At the r2SCAN+rVV10 with HSE06 band edges level, MgS(100) deposited on monoclinic Ga2O3(100) shows a valence band offset ΔEv (positive if lower in Ga2O3) of 1.99 eV and a conduction band offset ΔEc (positive if lower in Ga2O3) of 1.66 eV.